Relaxed structures from a DFT study of Hf on Zr's site next to La on Zr's site in ZrO2 (P21/c)

They can include metastable forms, forms that only their symmetry keeps from distorting, and reference structures, such as a clean host or a free molecule. Many lattices were held, and may come from another functional. Learned potentials proposed many of the starting structures, and made any amorphous part.

A supercell with the defect (1 Hf, 1 La, 96 O and 46 Zr atoms, charge -1), relaxed in r2SCAN:
144
Lattice="-4.2917 -10.4497 -5.2508 4.2917 -10.4497 5.2508 -11.1685 5.2249 5.2802" pbc="T T T"
Zr -3.408 -10.225 -3.724
O -4.983 -9.099 -2.728
O -4.49 -11.779 -2.509
O -4.493 -6.565 -2.487
O -2.672 -14.751 -1.754
O -7.786 -9.572 -1.812
O -2.66 -9.562 -1.823
O -2.629 -4.328 -1.823
Zr -6.063 -10.662 -1.512
Zr -6.064 -5.446 -1.509
Zr -3.85 -13.26 -1.083
Zr -8.98 -8.067 -1.084
Zr -3.827 -8.049 -1.091
O -2.086 -17.404 -0.817
O -7.211 -12.203 -0.808
O -2.117 -12.166 -0.789
O -7.25 -6.965 -0.8
O -12.403 -6.933 -0.78
O -2.118 -6.933 -0.799
O -0.39 -9.186 -0.157
O -0.26 -19.63 -0.09
O -5.401 -14.411 -0.097
O -0.243 -14.385 -0.108
O -10.578 -9.155 -0.094
O -5.403 -9.178 -0.105
O -10.53 -3.954 -0.087
O -5.388 -3.956 -0.115
O -0.255 -3.937 -0.125
O -4.916 -11.704 0.137
O -10.055 -6.495 0.14
O -4.928 -6.492 0.134
O -3.081 -13.923 0.846
O -8.21 -8.736 0.811
O -3.084 -8.699 0.828
O -13.361 -3.499 0.838
O -8.204 -3.493 0.824
O -3.059 -3.495 0.808
Zr -1.336 -18.069 1.112
Zr -6.49 -12.843 1.127
Zr -1.351 -12.849 1.11
Zr -11.648 -7.61 1.127
Zr -6.491 -7.628 1.113
Zr -1.328 -7.626 1.092
Zr -11.637 -2.378 1.121
Zr -6.48 -2.396 1.107
Zr -1.341 -2.383 1.096
Zr -4.251 -15.46 1.533
Zr 0.895 -15.455 1.527
Zr 0.859 -10.271 1.523
Zr -9.415 -10.233 1.542
Zr -4.25 -10.223 1.536
Zr -9.395 -5.005 1.545
Zr -4.243 -5.008 1.53
Zr 0.879 -4.974 1.542
Zr -4.251 0.212 1.524
O -2.525 -16.553 1.82
O -7.676 -11.329 1.837
O -2.522 -11.314 1.821
O -12.848 -6.097 1.843
O -7.681 -6.125 1.825
O -2.525 -6.114 1.826
O -2.531 -0.882 1.825
O -7.645 -0.842 1.77
O -5.806 -14.331 2.526
O -0.681 -14.338 2.513
O -10.971 -9.078 2.546
O -5.82 -9.103 2.526
O -0.669 -9.117 2.522
O -10.981 -3.881 2.52
O -5.815 -3.887 2.501
O -0.7 -3.861 2.522
O -5.814 1.34 2.518
O -0.212 -11.81 2.749
O -0.19 -6.57 2.741
O -5.335 -1.359 2.712
O -10.529 -1.329 2.733
O -5.323 -17.027 2.753
O -5.343 -11.79 2.76
O -10.503 -6.552 2.766
O -5.341 -6.571 2.759
O -10.424 -11.717 2.887
O -8.609 -9.522 3.439
O 1.717 -9.531 3.402
O -8.626 -4.34 3.436
O -3.471 -4.342 3.43
O -8.631 0.914 3.431
O -3.496 -14.807 3.456
O -8.534 -14.744 3.451
O -3.492 -9.573 3.455
Zr -6.918 -10.661 3.743
Zr -1.774 -10.67 3.74
Zr -6.907 -5.464 3.736
Zr -1.761 -5.447 3.733
Zr -6.912 -0.23 3.725
Zr -6.889 -15.894 3.761
Zr -12.087 -10.63 3.777
Zr -12.102 -5.447 3.753
Zr -12.078 -0.211 3.754
Zr 0.489 -8.063 4.142
Zr -9.88 -2.84 4.121
Zr -4.661 -2.829 4.147
Zr -9.812 -13.29 4.202
Zr -4.678 -13.28 4.162
Zr 0.472 -13.281 4.152
Zr -4.68 -8.055 4.172
Zr -9.828 -8.048 4.169
Zr -9.826 2.388 4.174
O -8.183 -1.692 4.298
O -2.943 -12.202 4.43
O 2.182 -12.161 4.447
O -8.097 -12.159 4.487
O -8.113 -6.939 4.482
O -2.956 -6.947 4.46
O -1.097 -9.181 5.137
O -6.121 -4.077 5.099
O -6.249 -9.194 5.159
O -5.668 -1.194 5.287
O -10.944 -11.719 5.438
O -5.757 -11.724 5.383
O -0.618 -11.715 5.36
O -5.763 -6.554 5.411
O -10.938 -6.502 5.392
O -0.613 -6.499 5.37
O -10.944 -1.255 5.382
O -10.945 3.975 5.385
O -9.303 -3.559 5.977
O -9.074 -8.73 6.077
O -3.908 -8.717 6.066
O 1.23 -8.724 6.053
O -3.91 -3.487 6.086
O -9.108 1.784 6.1
Zr -7.351 -7.623 6.392
Zr -2.175 -7.632 6.359
La -7.388 -2.473 6.422
Zr -5.102 -10.227 6.786
Zr -5.053 -5.045 6.808
O -8.567 -11.347 7.105
O -8.531 -6.1 7.113
O -3.356 -6.131 7.099
O -8.571 -0.686 7.152
O -6.695 -9.123 7.781
O -6.557 -4.039 7.934
O -6.206 -6.608 8.028
Hf -7.758 -5.45 9.012
